Calculated properties

Task: estimate the DFT (PBEsol) result for NaAgHgSiSeTe3 (P1).
Answer: Debye temperature from elastic constants 143.7 K